Calculated properties

We ran DFT (PBEsol) on the V(Ga)× defect (site 3 of 3) in tetragonal Ga3MgCa4 in P4/mmm (32-atom host supercell) and found that its density of states within about 0.4 eV of the Fermi energy is 0.554 states/eV per atom.